| Crystal | Symmetry | Case | Theory | Remark | Result |
|---|---|---|---|---|---|
| Li4Cu3Ti2O9 | #12 | - | DFT (r2SCAN) | the magnetic order is undecided | highest magnetic moment on any atom 0.64 μB; μ_0M_s 0.07 T; E(lowest non-FM order) − E(FM) -72 meV per magnetic atom |
| Rb2KBiBr6 | #225 | - | hybrid DFT (HSE06) | - | theoretical direct band gap 4.29 eV |
| Cs2TlBiBr6 | #83 | - | hybrid DFT (HSE06) | - | theoretical E_gap 0.00 eV |
| AlTiO3 | R32 | no spin | DFT (r2SCAN) | - | theoretical direct band gap 0.50 eV |
| NiAuZn | #99 | - | DFT (r2SCAN) | - | enthalpy of formation -0.14 eV/atom |
| Ba2Ag2Pb | #71 | - | DFT (r2SCAN) | - | enthalpy of formation -0.46 eV/atom |
| PdSeS | #9 | - | DFT (r2SCAN) | without LO-TO splitting | highest-frequency Γ mode without LO–TO splitting 330 cm^-1 |
| V3GaC2 | #194 | - | r2SCAN, from the optical spectrum | - | intraband plasma energy ħω_p 3.55 eV |
| cadmium selenite | #62 | - | DFT (r2SCAN) | - | average lattice thermal conductivity κ_L at 300 K without isotope scattering (Boltzmann transport equation, r2SCAN) 3.87 W m⁻¹ K⁻¹; 4ph scattering rate Γ_4ph normalised by the total rate for heat-carrying modes at 300 K (BTE with r2SCAN force constants) 7 % |
| Cs2LiPS4 | #5 | - | DD-r2SCANH with spin-orbit coupling | - | theoretical E_gap 5.36 eV |
| SrSn2GeSe4 | #6 | - | r2SCAN+rVV10 | - | net spin moment 0.00 μB per atom |
| HgUO4 | Cmmm | - | r2SCAN+rVV10 | - | enthalpy of formation -2.31 eV/atom |